First-principles data

- gaseous Ag(CNMe), name: (methyl isocyanide)silver: ωB97X-D3(BJ) distance from the silver centre to a ligand carbon atom 2.305 Å
- gaseous Ag(C2H4)⁺, singlet, cation of: (ethylene)silver: ωB97X-D3(BJ) distance from the silver centre to a ligand carbon atom 2.362 Å
- gaseous AgMe⁻, doublet, anion of: methylsilver: ωB97X-D3(BJ) silver–carbon distance 2.169 Å